r²SCAN gives In4NiRh3 (space group I4/mmm) a shortest Ni–In bond length of 2.75 Å and a shortest Rh–In bond length of 2.75 Å.
r²SCAN predicts that B2Ba2Pt7Sr (space group R-3m) has a shortest Pt–B bond length of 2.17 Å, a shortest Pt–Pt distance of 2.78 Å, a shortest Sr–Pt bond length of 3.19 Å and a shortest Ba–Pt bond length of 3.30 Å.
r²SCAN gives Ti4CoNi3 (space group Pmma) a shortest Ti–Ni bond length of 2.52 Å and a shortest Ti–Co bond length of 2.58 Å.
r²SCAN gives Fe3GaPt4 (space group Pmmm) a shortest Fe–Pt bond length of 2.63 Å and a shortest Pt–Ga bond length of 2.69 Å.
r2SCAN+rVV10 predicts that C6H7ClIN (space group Pca21) has a shortest H–N bond length of 1.04 Å, a shortest C–H bond length of 1.08 Å, a shortest C–C distance of 1.39 Å, a shortest H–Cl bond length of 2.00 Å and a shortest C–I bond length of 2.10 Å.
r²SCAN gives FeGe8Y4 (space group Pmm2) a shortest Fe–Ge bond length of 2.32 Å, a shortest Ge–Ge distance of 2.55 Å and a shortest Y–Ge bond length of 2.96 Å.
r²SCAN gives Ag3Ba8Pt2 (space group C2/m) a shortest Ba–Pt bond length of 3.10 Å and a shortest Ba–Ag bond length of 3.32 Å.
r2SCAN+U+rVV10 gives Cl6Rb3Ti (space group P-1) a shortest Ti–Cl bond length of 2.39 Å and a shortest Rb–Cl bond length of 3.12 Å.